According to r2SCAN ΔSCF, a Ga atom (neighbours O at 1.91, 1.92, 1.92, 1.94 and 2.07 Å; nearest metal Ga at 2.78 Å) in amorphous Ga-Zn oxide (Ga:Zn = 5:1) (defect-free, quenched sample 6) (remark: not checked against measurements; a learned potential made the glass) has a ΔE_B(Ga 2p) with respect to the pristine-film Ga average of -0.04 eV.
At the r2SCAN ΔSCF on HSE06 geometries level, a Ga atom (bonded to 3 N at 1.85 to 1.88 Å; 2.3 Å from the defect's centre; 1.0 Å into the GaN from the interface) at a Ga dangling bond (backed by three N) with added H (charge +2; 0.3 Å into the amorphous SiO2 from the interface) in a stack of SiO₂ on (1-100) GaN (remark: atoms' shifts narrowly missed their lab check; one small model of the interface; the passivant doesn't stay bonded at the defect; a bond of the stack has broken; the defect has rebonded away from its first site) shows a Ga 2p XPS chemical shift relative to the average binding energy inside defect-free GaN of 2.00 eV.
At the HSE06 ΔSCF on r2SCAN geometries level, a Ga atom (with a share of the trapped electrons; neighbours O at 1.92, 1.92 and 1.92 Å; H at 1.83 Å; nearest metal Ga at 2.45 Å; 1.28 Å from the defect) at an O vacancy holding one H (charge -1; as H on metal; the missing O was bonded to 1 In and 2 Ga; nearest metals Ga at 1.3 Å, Ga at 1.8 Å, In at 2.4 Å, Ga at 3.1 Å and Ga at 3.6 Å) in a-InGaO (In:Ga = 1:5) (remark: not checked against measurements; a learned potential made the glass; the structure isn't a minimum in HSE06; it may ionize in a larger cell; metals trap two of the electrons, and in HSE06 such forms are almost never as stable as charge +1; without the cell's charged background, about 0.2 eV higher per unit of positive charge) shows a ΔE_B(Ga 2p) with respect to the pristine-film Ga average of -1.44 eV.
At the LAK ΔSCF on r2SCAN geometries level, a Ga atom (neighbours O at 1.81, 1.83 and 1.96 Å; H at 1.68 Å; nearest metal Ga at 2.85 Å; 1.68 Å from the defect) at an O vacancy holding two H (charge +2; as one H on metal and a hydroxyl; the missing O was bonded to 2 Ga and 1 Zn; nearest metals Ga at 1.8 Å, Ga at 1.9 Å, Zn at 3.2 Å, Ga at 3.4 Å and Ga at 3.5 Å) in a-GaZnO (Ga:Zn = 2:1) (remark: not checked against measurements; a learned potential made the glass; without the cell's charged background, about 0.2 eV higher per unit of positive charge) shows a ΔE_B(Ga 2p) with respect to the pristine-film Ga average of 0.55 eV.
According to LAK ΔSCF on r2SCAN geometries, a Ga atom (with a share of the trapped electrons; neighbours O at 1.85, 1.96 and 2.31 Å; nearest metal Zn at 2.47 Å; 2.63 Å from the defect) at an O vacancy holding one H (charge -1; as H on metal; the missing O was bonded to 2 Ga and 1 Zn; nearest metals Ga at 1.9 Å, Zn at 2.1 Å, Ga at 2.6 Å, Zn at 3.0 Å and Zn at 3.1 Å) in a-GaZnO (Ga:Zn = 1:1) (remark: not checked against measurements; a learned potential made the glass; metals trap two of the electrons; without the cell's charged background, about 0.2 eV higher per unit of positive charge) has a ΔE_B(Ga 2p) with respect to the pristine-film Ga average of -0.17 eV.
At the HSE06 ΔSCF on r2SCAN geometries level, a Ga atom (with a share of the trapped electrons; neighbours O at 1.92, 1.93 and 1.97 Å; nearest metal Zn at 2.63 Å; 1.55 Å from the defect) at an O vacancy holding one H (charge -1; as H on metal; the missing O was bonded to 1 In, 2 Ga and 1 Zn; nearest metals Ga at 1.5 Å, Zn at 1.7 Å, In at 2.4 Å, Ga at 2.5 Å and Ga at 2.9 Å) in InGaZnO₄ with an amorphous structure (remark: not checked against measurements; a learned potential made the glass; it may ionize in a larger cell; metals trap two of the electrons, and in HSE06 such forms are almost never as stable as charge +1; without the cell's charged background, about 0.2 eV higher per unit of positive charge) shows a ΔE_B(Ga 2p) with respect to the pristine-film Ga average of -0.51 eV.
At the r2SCAN ΔSCF level, a Ga atom (neighbours O at 1.84, 1.86 and 1.89 Å; H at 1.52 Å; nearest metal In at 3.05 Å; 1.52 Å from the defect) at an O vacancy with one H 2.2 Å away (charge -1; as H on metal; the missing O was bonded to 2 In and 2 Ga; the metals nearest to the vacant site are In at 1.5 Å, Zn at 1.7 Å, In at 2.3 Å, Ga at 2.8 Å and Ga at 3.7 Å) in amorphous phase of In-Ga-Zn-O with 4:2:3 cation stoichiometry (remark: not checked against measurements; a learned potential made the glass; metals trap two of the electrons, and in HSE06 such forms are almost never as stable as charge +1; without the cell's charged background, about 0.2 eV higher per unit of positive charge) shows a ΔE_B(Ga 2p) with respect to the pristine-film Ga average of -0.08 eV.
According to HSE06 ΔSCF on r2SCAN geometries, a Ga atom (neighbours O at 1.84, 1.88 and 1.90 Å; H at 1.54 Å; nearest metal In at 3.02 Å; 1.54 Å from the defect) at an O vacancy with one H 3.7 Å away (charge -1; as H on metal; the missing O was bonded to 1 In and 2 Ga; the metals nearest to the vacant site are In at 1.5 Å, In at 2.0 Å, In at 2.4 Å, In at 3.3 Å and Ga at 3.3 Å) in a-InGaO (In:Ga = 1:1) (remark: not checked against measurements; a learned potential made the glass; it may ionize in a larger cell; metals trap two of the electrons, and in HSE06 such forms are almost never as stable as charge +1; without the cell's charged background, about 0.2 eV higher per unit of positive charge) has a ΔE_B(Ga 2p) with respect to the pristine-film Ga average of -0.24 eV.